Calculated properties

Q: What does DFT-PBEsol give for orthorhombic In$_{2}$Al$_{2}$PAs$_{3}$ (space group Cmm2, orthorhombic) ((001) in-plane biaxial strain of +1.5%)?
A: The mean atomic volume is 25.0 Å^3/atom.

Q: What does DFT-r2SCAN give for Sc3Ti5N8 (space group R-3m) (+2% uniaxial strain along [1-100], other dimensions held)?
A: The mean density of states in a window of roughly ±0.4 eV centred on E$_{F}$ is 0.363 states/eV per atom, the total energy per atom referenced to zero strain is 5.902 meV/atom and the applied uniaxial stress (σ > 0 for tension) is 9.574 GPa.

Q: What does DFT-PBEsol give for tetragonal RuRh$_{8}$ (space group I4/mmm, tetragonal) ((001) in-plane biaxial strain of -2%)?
A: The mean density of states in a window of roughly ±0.2 eV centred on E$_{F}$ is 1.081 states/eV per atom, the total energy per atom referenced to zero strain is 18.90 meV/atom and the average in-plane stress (σ$_{xx}$ + σ$_{yy}$)/2 (tensile > 0) is -11.26 GPa.

Task: estimate the DFT-PBEsol result for Ba2Rh2Zn (space group R-3m) (+0.8% biaxial strain in the (10-10) plane).
Answer: mean density of states in a window of roughly ±0.2 eV centred on E$_{F}$ 1.071 states/eV per atom, total energy per atom referenced to zero strain 0.412 meV/atom and average in-plane stress (σ$_{xx}$ + σ$_{yy}$)/2 (tensile > 0) 0.396 GPa

Task: estimate the MACE-MPA-0 (machine-learned potential) result for orthorhombic Mo$_{4}$Al$_{3}$ (space group Fmmm, orthorhombic) (remark: without LO-TO splitting).
Answer: ω$_{max}$(Γ) 288 cm⁻¹

Q: What does PBEsol+DMFT give for tetragonal Rb$_{3}$CrO$_{8}$ (space group I$\bar{4}$2m, tetragonal) (lattice parameters set to K$_{3}$CrO$_{8}$ values)?
A: The largest screened d-shell local moment in the paramagnetic phase is 1.102 Bohr magnetons and the instantaneous d-shell moment (maximum over sites) is 1.830 Bohr magnetons.

Task: estimate the DFT (LDA) result for tetragonal Ru$_{2}$RhNiAl$_{4}$ (space group P4mm, tetragonal).
Answer: mean density of states in a window of roughly ±0.2 eV centred on E$_{F}$ 0.481 states/eV per atom

Task: estimate the r2SCANh result for BaAg2GeSSe3 (space group P1).
Answer: computed energy gap 1.21 eV

Task: estimate the PBE0 result for tetragonal ordered Si$_{0.5}$Ge$_{0.5}$ (space group I$\bar{4}$, tetragonal).
Answer: computed energy gap 1.69 eV
Measurements on Si0.5Ge0.5 (alloy, amorphous) find an optical gap of 1.45 eV (film, hydrogenated a-Si,Ge:H, about 50 at.% Ge, glow discharge, Tauc plot).

Task: estimate the HISS result for cubic V$_{6}$NiP (space group Pm$\bar{3}$, cubic).
Answer: magnetic moment per atom 0.60 μB/atom

Q: What does PBEsol+DMFT give for tetragonal LaNiO$_{2}$ (space group P4/mmm, tetragonal) (10 GPa)?
A: The largest screened d-shell local moment in the paramagnetic phase is 0.752 Bohr magnetons, the instantaneous d-shell moment (maximum over sites) is 1.080 Bohr magnetons and the quasi-particle mass in units of the bare band mass is 9.768.

Q: What does DFT (LDA) give for tetragonal Cs$_{3}$FeO$_{4}$ (space group I4/mmm, tetragonal)?
A: The magnetic moment per atom is 0.60 μB/atom.

Q: What does DFT-PBEsol give for monoclinic Ta$_{2}$NbSe$_{4}$ (space group Pm, monoclinic)?
A: The mean density of states in a window of roughly ±0.4 eV centred on E$_{F}$ is 0.390 states/eV per atom.

Q: What does DFT-PBEsol give for tetragonal LiCo$_{2}$SbSe$_{4}$ (space group I$\bar{4}$2m, tetragonal) ((001) in-plane biaxial strain of -1.5%)?
A: The mean atomic volume is 21.5 Å^3/atom.

Task: estimate the optB88-vdW result for tetragonal Ti$_{8}$Ru$_{3}$Ag (space group P4/mmm, tetragonal).
Answer: mean density of states in a window of roughly ±0.4 eV centred on E$_{F}$ 0.908 states/eV per atom

Q: What does DFT-PBEsol give for tetragonal ordered Al$_{0.8}$Ga$_{0.2}$N (space group I$\bar{4}$, tetragonal)?
A: The computed minimum direct energy gap is 3.562 eV.

Q: What does SevenNet-l3i5 (machine-learned potential) give for Mn3Ir (space group P63/mmc) (at 2 GPa)?
A: The Hill shear modulus is 69.06 GPa, the VRH Young's modulus is 193.5 GPa, the elastic stiffness constant C$_{11}$ is 411.3 GPa, the elastic stiffness constant C$_{12}$ is 311.4 GPa, the elastic stiffness constant C$_{13}$ is 257.7 GPa and the elastic stiffness constant C$_{33}$ is 451.7 GPa.

Task: estimate the DFT-PBEsol result for rhombohedral ZnAl$_{4}$As$_{4}$S (space group R3m, rhombohedral).
Answer: mean atomic volume 22.2 Å^3/atom

Q: What does DFT-PBEsol give for tetragonal Rb$_{3}$OsO$_{4}$ (space group I4/mmm, tetragonal)?
A: The mean atomic volume is 19.7 Å^3/atom.

Task: estimate the DFT-r2SCAN result for monoclinic In$_{2}$AlP$_{3}$ (space group C2/m, monoclinic) ((001) in-plane biaxial strain of +0.75%).
Answer: lattice parameter a 6.165 Å, length of lattice vector b 4.519 Å, lattice parameter c 8.679 Å, density 4.841 g cm⁻³, average nearest-neighbor distance 2.516 Å and shortest bond length from P to its first coordination sphere 2.283 Å

Task: estimate the DFT-PBEsol result for monoclinic Co$_{2}$Pt$_{4}$Ni$_{3}$ (space group C2/m, monoclinic).
Answer: mean atomic volume 12.7 Å^3/atom

Q: What does DFT-PBEsol give for Mg2Y3Sn (space group P-3m1)?
A: The mean atomic volume is 25.8 Å^3/atom.

Task: estimate the DFT-r2SCAN result for trigonal WCrSi$_{3}$C$_{5}$ (space group P3m1, trigonal).
Answer: mean density of states in a window of roughly ±0.2 eV centred on E$_{F}$ 0.233 states/eV per atom, near-E$_{F}$ spin polarization -7.38 % and highest spin moment of any atom 2.256 Bohr magnetons

Q: What does DFT-HSE06 give for trigonal CsRbSnF$_{6}$ (space group P312, trigonal)?
A: The formation energy from the elements is -2.84 eV atom⁻¹.